We ran r2SCAN+rVV10 on the Ag2BaGeS4 (001) surface (I-42m) and found that its γ_surf is 0.50 J m⁻².